r2SCAN gives the point defect Asᵢ in LiNbO3-type LiTaO₃ (remark: the guest may have taken a host atom's site) a shortest As–O bond length, q = +5 of 1.82 Å.